{"compound": "(311)-oriented rock-salt GeSe surface", "space_group": "Fm-3m, no. 225", "method": "PBEsol", "remark": "perhaps lowered by a distortion", "surface energy [J/m2]": 0.36}
{"compound": "HoMnPS", "space_group": "P3m1, no. 156", "method": "r2SCAN+rVV10", "remark": "4f levels left out", "calculated band gap [eV]": 0.89}
{"compound": "Li2Fe3Pd3Al8", "space_group": "Pm-3m, no. 221", "system": "double counting: fixed, kelvin: 600", "method": "PBEsol+DMFT at 600 K with a fixed double counting, paramagnetic", "paramagnet's gap by DMFT [eV]": 0.0, "mass enhancement by DMFT": 2.09, "electronic heat capacity coefficient γ by DMFT, per formula unit [mJ/(mol K²)]": 46.0, "paramagnet's largest lasting local moment along one axis by DMFT [μB]": 0.77, "largest instantaneous local moment along one axis by DMFT [μB]": 1.75}
{"compound": "NbVO5", "space_group": "Pnma", "method": "r2SCAN+rVV10", "density [g/cm³]": 3.24, "energy above competing phases [meV/atom]": 19, "cohesive energy [eV/atom]": 6.41}
{"compound": "antifluorite Rb2Te", "method": "r2SCAN+rVV10", "bulk modulus [GPa]": 13}
{"compound": "Cu2ZnO2", "space_group": "P-3m1", "method": "r2SCAN", "volume [Å³/atom]": 10.2}
{"compound": "Cu5O4", "space_group": "Cmmm, no. 65", "method": "r2SCAN+U", "largest atomic moment [μB]": 0.63, "magnetisation [T]": 0.00, "lead of parallel spins over the best other order [meV per magnetic atom]": -24}
{"compound": "(010)-oriented FeAl3Si2 surface", "space_group": "Pbcn, no. 60", "system": "no spin", "method": "r2SCAN", "surface energy [J/m2]": 1.50}
{"compound": "AlVBO5", "space_group": "P2_1/c, no. 14", "method": "r2SCAN+U", "volume [Å³/atom]": 10.5}
{"compound": "Sc3AsO6", "space_group": "P2_1/m, no. 11", "method": "r2SCAN+rVV10", "formation energy [eV/atom]": -3.21}
{"compound": "BeMnO2", "space_group": "I-42d, no. 122", "method": "r2SCAN+U", "shear modulus [GPa]": 71, "Young's modulus [GPa]": 187}
{"compound": "WFe3C", "space_group": "P4/mmm, no. 123", "method": "r2SCAN with spin-orbit coupling, self-consistent", "self-consistent anisotropy constant K in r2SCAN [MJ/m³]": -7.22, "self-consistent anisotropy energy per magnetic atom in r2SCAN [meV]": -0.865}
{"compound": "Mg3B6C8", "space_group": "C2221", "method": "r2SCAN", "net magnetic moment [μB/atom]": 0.00}
{"compound": "Tl2InTaS5", "space_group": "P-1, no. 2", "method": "r2SCAN", "calculated least direct gap [eV]": 1.29}
{"compound": "Sr2YCoO5", "space_group": "Pnma, no. 62", "method": "r2SCAN+U", "largest atomic moment [μB]": 2.73, "magnetisation [T]": 0.00, "lead of parallel spins over the best other order [meV per magnetic atom]": -89}
{"compound": "V8MoGe", "space_group": "P2/m", "system": "(100) surface", "method": "r2SCAN", "work function [eV]": 3.82}